Calculated properties

r²SCAN run on Tl3AsSe4 (#217) finished: magnetization M = 0.0 μ_B/atom
r2SCAN+D4 run on BOCl (#29) finished: magnetization M = 0.0 μ_B/atom
r2SCAN+U run on KCuMn2O6 (P-31m) (remark: the magnetic order is undecided) finished: magnetization M = 0.4 μ_B/atom
LDA run on PrRu2P2 (#139) (remark: 4f moments left out) finished: magnetization M = 0.0 μ_B/atom